{"formula": "GaIn7As7Sb", "sg": "Cm", "case": "Cd(In) center (site 1 of 5), 1-in-14 replacement", "xc": "optB86b-vdW", "computed gap between the highest occupied and lowest unoccupied levels [eV]": 0.000}
{"formula": "JBW zeolite SiO2", "case": "N(O) center (site 2 of 4), 1-in-24 replacement", "xc": "RS-DDH", "remark": "doubtful", "computed largest gap near E_F [eV]": 6.314, "measured": "undoped SiO2 (quartz, P3121): band gap 9.0 eV (approximate)"}
{"formula": "LiCuAl2Se4", "sg": "I-42m", "case": "neutral Cu vacancy, 32-atom cell", "xc": "vdW-DF2", "remark": "doubtful", "total spin moment per cell [μ_B]": 0.135, "maximum atom-resolved spin moment [μ_B]": 0.066}
{"formula": "W4Ta", "sg": "I4/m", "xc": "LDA", "remark": "doubtful: it includes the strain energy of another functional's geometry", "ΔE_f [eV atom⁻¹]": -0.06}
{"formula": "Sn3Ag4Ca2Ge", "sg": "Amm2", "xc": "r2SCAN", "average distance from Sn to its 5 nearest neighbors [Å]": 2.765}
{"formula": "AgCsCl3", "sg": "I4/mmm", "case": "neutral Va(Cl) center (5-fold site), relative to the pure elements, supercell of 40 atoms", "xc": "LDA", "remark": "doubtful: it includes the strain energy of another functional's geometry", "energy of formation [eV]": 1.21}
{"formula": "SnCaTeO6", "sg": "P312", "case": "(11-20) face, 7.9 Å slab", "xc": "r2SCAN", "surface energy γ [J m⁻²]": 1.49}
{"formula": "K2NiF4", "sg": "I4/mmm", "xc": "PBEsol", "remark": "not the ground state", "ΔE_f [eV atom⁻¹]": -2.32}